Computed values

Crystal & System & Functional & Remark & Electromechanical coupling factor kt² [%] \\
\hline
B-doped wurtzite GaN with B on 4.17% of cation sites & (0001)-oriented film at +1% biaxial strain, single Ga46B2N48 special quasirandom structure & LDA & not checked against measurements & 2.0 \\
wurtzite AlN with Zn on 12.5% of the cation sites and Sn on 12.5% of the cation sites & stress-free, one quasi-random Al36Zn6Sn6N48 cell & LDA & the same calculation in r2SCAN+rVV10 missed its lab check & 6.9 \\
wurtzite AlN with Nd on 4.17% of the cation sites & stress-free, one quasi-random Al46Nd2N48 cell & r²SCAN+rVV10 & this method missed its lab check & 6.8 \\
wurtzite Al0.83Sc0.17N with Lu on 2.08% of the cation sites & stress-free, one quasi-random Al39Sc8LuN48 cell & r2SCAN & the same calculation in r2SCAN+rVV10 missed its lab check & 11.5 \\
wurtzite AlN with zirconium substituted on 18.8% of cation sites and a compensating cation-vacancy concentration of 6.25% of cation sites & stress-free, Al36Zr9N48 SQS supercell, one configuration & r2SCAN & the same calculation in r2SCAN+rVV10 missed its lab check & 8.4 \\
Y-doped wurtzite AlN with Y on 8.33% of cation sites & (0001)-oriented film at -2% biaxial strain, single Al44Y4N48 special quasirandom structure & PBEsol & the same calculation in r2SCAN+rVV10 missed its lab check & 5.7 \\
wurtzite Al0.83Sc0.17N doped with O (12.5% of anion sites), charge-compensated by cation vacancies (4.17% of cation sites) & stress-free, Al38Sc8N42O6 SQS supercell, one configuration & HSE06 & the same calculation in r2SCAN+rVV10 missed its lab check & 16.0 \\
Lu-doped wurtzite GaN with Lu on 33.3% of cation sites & (0001)-oriented film at -1% biaxial strain, single Ga32Lu16N48 special quasirandom structure & LDA & not checked against measurements & 7.3 \\
La-doped wurtzite AlN with La on 8.33% of cation sites & stress-free, Al44La4N48 SQS supercell, one configuration & r2SCAN & the same calculation in r2SCAN+rVV10 missed its lab check & 5.9 \\
wurtzite AlN doped with O (12.5% of anion sites), charge-compensated by cation vacancies (4.17% of cation sites) & unstrained Al46N42O6 supercell & LDA & the same calculation in r2SCAN+rVV10 missed its lab check & 7.6 \\
Sc-doped wurtzite AlN with Sc on 25% of cation sites & stress-free, Al36Sc12N48 SQS supercell, one configuration & LDA & the same calculation in r2SCAN+rVV10 missed its lab check & 19.5 \\
wurtzite AlN doped with 16.7% Sc on the cation sites, with the dopants aligned in continuous columns along the c axis & unstrained Al40Sc8N48 supercell & PBEsol & the same calculation in r2SCAN+rVV10 missed its lab check & 13.4 \\
Ti,C-codoped wurtzite Al0.67Sc0.33N with 2.08% of the cation sites occupied by Ti and 2.08% of the anion sites by C & stress-free, Al31Sc16TiCN47 SQS supercell, one configuration & r2SCAN & the same calculation in r2SCAN+rVV10 missed its lab check & 20.4 \\
wurtzite AlN co-doped with Mg (8.33% of cation sites) and Ti (8.33% of cation sites) & (0001)-oriented film at +1% biaxial strain, single Al40Mg4Ti4N48 special quasirandom structure & PBEsol & the same calculation in r2SCAN+rVV10 missed its lab check & 15.0 \\
Ti,C-codoped wurtzite Al0.67Sc0.33N with 4.17% of the cation sites occupied by Ti and 4.17% of the anion sites by C & stress-free, Al30Sc16Ti2C2N46 SQS supercell, one configuration & PBEsol & the same calculation in r2SCAN+rVV10 missed its lab check & 26.6 \\
wurtzite GaN with Gd on 16.7% of the cation sites & stress-free, one quasi-random Ga40Gd8N48 cell & r2SCAN & not checked against measurements & 3.8 \\
GaN (wurtzite, compensated vacancies, cation sites 2.08% vacant, N sites 2.08% vacant) & unstrained Ga47N47 supercell & r2SCAN & not checked against measurements & 1.4 \\
wurtzite AlN with Lu on 8.33% of the cation sites & (0001) film at -1% biaxial strain, one quasi-random Al44Lu4N48 cell & r²SCAN+rVV10 & this method missed its lab check & 6.8 \\
hexagonal wurtzite BeO & relaxed lattice, no epitaxial constraint & HSE06 & not checked against measurements & 0.2 \\
Gd-doped wurtzite AlN with Gd on 33.3% of cation sites & stress-free, Al32Gd16N48 SQS supercell, one configuration & LDA & the same calculation in r2SCAN+rVV10 missed its lab check & 12.2 \\
wurtzite AlN co-doped with Ga (16.7% of cation sites) and Y (16.7% of cation sites) & stress-free, Al32Ga8Y8N48 SQS supercell, one configuration & r2SCAN & the same calculation in r2SCAN+rVV10 missed its lab check & 8.1 \\
wurtzite Al0.75Sc0.25N co-doped with Zn (8.33% of cation sites) and Zr (8.33% of cation sites) & stress-free, Al28Sc12Zr4Zn4N48 SQS supercell, one configuration & LDA & the same calculation in r2SCAN+rVV10 missed its lab check & 26.3 \\
wurtzite Al0.75Sc0.25N co-doped with Ca (2.08% of cation sites) and Zr (2.08% of cation sites) & stress-free, Al34Sc12ZrCaN48 SQS supercell, one configuration & PBEsol & the same calculation in r2SCAN+rVV10 missed its lab check & 17.8 \\
Gd-doped wurtzite GaN with Gd on 16.7% of cation sites & (0001)-oriented film at -1% biaxial strain, single Ga40Gd8N48 special quasirandom structure & r2SCAN & not checked against measurements & 2.5 \\